1. reaction Al(dmap)I2* → AlI2* + dmap* on Al/Ni-terminated NiAl(110), dmap: 1-dimethylamino-2-propoxide: harmonic transition-state theory on optB88-vdW//rev-vdW-DF2 (remark: the same calculation in rev-vdW-DF2 missed its lab check on barriers; the barrier may be far too high, as the path may not begin at the reactant's lowest pose; DFT didn't follow the whole path) log10 of the reverse rate constant in s⁻¹ at 300 °C, per site at unit coverages 8.4, log10 of the reaction probability per gas-surface collision at 300 °C 0.0